Computed values

Task: estimate the PET-OMat-S (machine-learned potential) result for Hg$_3$MgCd$_4$S$_4$Se$_4$ [P3m1].
Answer: volume 27.9 Å^3/atom

Q: What does PBEsol give for a (10-11)-oriented ilmenite TiCdO$_3$ surface (t$_{film}$ = 8.7 Å)?
A: The ionization potential is 6.22 eV.

Task: estimate the LDA result for a (100)-oriented WHf surface [Cmmm] (t$_{film}$ = 10.0 Å).
Answer: vacuum work function 3.89 eV

Q: What does HSE06 give for Ag2Cr3Se4S2Te [P3]?
A: The total magnetic moment per atom is 0.33 μ_B/atom.